First-principles data

Crystal  Theory  Density [g/cm³]  Energy above competing phases [meV/atom]  Cohesive energy [eV/atom]
chalcopyrite BeSiP2  DFT (r2SCAN)  2.46  -153  4.26